Simulation summary

r²SCAN gives O on F's site in CaF2 [Fm-3m] (net spin 0 μB at charge +1 and 1 μB at charge 0) (remark: one vibration describes it poorly; such values missed their lab check) an effective phonon energy ħΩ in charge state +1, along the +1/0 configuration coordinate of 65 meV, a S (q = 0, from the q = +1 geometry) of 160, an effective phonon energy ħΩ in charge state 0, along the +1/0 configuration coordinate of 30 meV and an emission linewidth at 0 K for electron capture by the +1 charge state of 1.26 eV.

r²SCAN predicts that the Va_P defect in 3C-GaP (net spin 1 μB at charge +2 and 0 μB at charge +1) (remark: one charge is never the lowest (negative U); one charge would lose its carrier to a band; such values missed their lab check) has an effective phonon energy ħΩ in charge state +2, along the +2/+1 configuration coordinate of 10 meV, a lattice relaxation energy in charge state +1, starting from the relaxed structure of charge state +2 of 0.52 eV, a S (q = +1, from the q = +2 geometry) of 45, an effective phonon energy ħΩ in charge state +1, along the +2/+1 configuration coordinate of 11 meV and an emission linewidth at 0 K for electron capture by the +2 charge state of 0.16 eV.

HSE06 predicts that the Zn_Ge defect in argutite (GeO2) (net spin 2 μB at charge 0 and 1 μB at charge -1, in a metastable form at charge 0) (remark: such values missed their lab check) has an effective phonon energy ħΩ in charge state 0, along the 0/-1 configuration coordinate of 36 meV, a lattice relaxation energy in charge state -1, starting from the relaxed structure of charge state 0 of 0.88 eV, a S (q = -1, from the q = 0 geometry) of 19, an effective phonon energy ħΩ in charge state -1, along the 0/-1 configuration coordinate of 37 meV and an emission linewidth at 0 K for electron capture by the 0 charge state of 0.49 eV.

HSE06 gives the Au_Zr defect in monoclinic ZrO2 [P2_1/c, #14] (net spin 1 μB at charge 0 and 0 μB at charge -1) (remark: one charge is never the lowest (negative U); such values missed their lab check) an effective phonon energy ħΩ in charge state 0, along the 0/-1 configuration coordinate of 34 meV, a lattice relaxation energy in charge state -1, starting from the relaxed structure of charge state 0 of 1.48 eV, a S (q = -1, from the q = 0 geometry) of 36, an effective phonon energy ħΩ in charge state -1, along the 0/-1 configuration coordinate of 37 meV and an emission linewidth at 0 K for electron capture by the 0 charge state of 0.62 eV.

HSE06 gives the Cu_Sn defect in cassiterite (SnO2) (net spin 3 μB at charge 0 and 2 μB at charge -1) (remark: the spin is unsure; such values missed their lab check) an effective phonon energy ħΩ in charge state 0, along the 0/-1 configuration coordinate of 29 meV, a lattice relaxation energy in charge state -1, starting from the relaxed structure of charge state 0 of 1.11 eV, a S (q = -1, from the q = 0 geometry) of 28, an effective phonon energy ħΩ in charge state -1, along the 0/-1 configuration coordinate of 34 meV and an emission linewidth at 0 K for electron capture by the 0 charge state of 0.51 eV.

HSE06 gives the B_Si defect in hafnon (HfSiO4) (net spin 2 μB at charge +1 and 1 μB at charge 0) (remark: the same atoms are lower as another defect; such values missed their lab check) an effective phonon energy ħΩ in charge state +1, along the +1/0 configuration coordinate of 28 meV, a lattice relaxation energy in charge state 0, starting from the relaxed structure of charge state +1 of 1.24 eV, a S (q = 0, from the q = +1 geometry) of 32, an effective phonon energy ħΩ in charge state 0, along the +1/0 configuration coordinate of 33 meV and an emission linewidth at 0 K for electron capture by the +1 charge state of 0.49 eV.

HSE06 gives the (Zn_Ga + H_i) complex in beta-Ga2O3 (on the Ga site with 4 O neighbours at a mean 1.84 Å, net spin 1 μB at charge +1 and 0 μB at charge 0) (remark: such values missed their lab check) an effective phonon energy ħΩ in charge state +1, along the +1/0 configuration coordinate of 33 meV, a lattice relaxation energy in charge state 0, starting from the relaxed structure of charge state +1 of 1.34 eV, a S (q = 0, from the q = +1 geometry) of 31, an effective phonon energy ħΩ in charge state 0, along the +1/0 configuration coordinate of 39 meV and an emission linewidth at 0 K for electron capture by the +1 charge state of 0.62 eV.